First-principles data

triclinic PtNi₇Si₈ (P1̄, No. 2), isolated Pb impurity
functional: r2SCAN meta-GGA
ΔH_sol(Pb): 1.90 eV
dissolution energy of lead at saturation: 1.90 eV
Pb solute misfit volume ΔV: 11.8 Å³

monoclinic TiZr₅N₆ (C2/m, No. 12), isolated Pb impurity
functional: r2SCAN meta-GGA
ΔH_sol(Pb): 4.15 eV
dissolution energy of lead at saturation: 4.15 eV
Pb solute misfit volume ΔV: 14.7 Å³

C49-TiSi₂, isolated Pb impurity
functional: r2SCAN meta-GGA
ΔH_sol(Pb): 2.50 eV
dissolution energy of lead at saturation: 2.50 eV
Pb solute misfit volume ΔV: 14.0 Å³